Formula & Space group & System & Method & Remark & Result \\
\hline
alpha-alumina & R3̄c, no. 167 & N–vacancy complex (N(O)–V(O)), μ_tot(q = 0) = 1 μB, μ_tot(q = -1) = 0 μB & DD-r2SCAN + one-dimensional multiphonon theory with HSE06 coupling & such values missed their lab check badly, and real capture can be far faster & direct multiphonon capture cross-section at 300 K (electron capture at charge 0) 1.1e-22 cm² \\
amorphous InGaZnO4 (cooled at 3 K/ps) & - & O atom (bonded to 2 In, 1 Ga and 1 Zn; 3.48 Å from the defect) at an O vacancy with one H 4.4 Å away (charge +1; as H on metal; the missing O was bonded to 2 Ga and 1 Zn; the metals nearest to the vacant site are Ga at 1.8 Å, Ga at 2.0 Å, Zn at 2.7 Å, Zn at 2.9 Å and Zn at 3.2 Å) & LAK on r2SCAN geometries & such values missed their lab check; a learned potential made the glass; the sign means little, as η is near 1 & quadrupole coupling C_Q of ¹⁷O -2.09 MHz \\
iridium oxide & P4₂/mnm, no. 136 & Cl at a vacancy trap on the O sublattice, Cl adjacent to 3 Ir and 5 O, including the cost of creating the O vacancy, relative to gas-phase Cl₂ and pure oxygen & PBEsol on rescaled r2SCAN geometries & not checked against measurements & solution energy (without zero-point energy) 3.11 eV; solution energy (with zero-point energy from r2SCAN) 3.16 eV \\
monoclinic HfO₂ (1̄11) surface after fluorination (18.3 × 10¹⁴ F atoms/cm²) & - & surface Hf atom (bonded to 3 O and 5 F, and to N of the adsorbate; 1.6 Å below the adsorbate-free surface's top heavy atom) beside intact adsorbed Zr(NMe2)4, coverage = 0.76/nm2 & r2SCAN+rVV10 & the surface is metastable, as it has a lower form; a bond of the surface opens & shortest bond length Hf-O 1.98 Å; longest bond length Hf-O 2.26 Å; shortest bond length Hf-F 2.18 Å; longest bond length Hf-F 2.71 Å; bond length Hf-N (to the adsorbate) 2.37 Å \\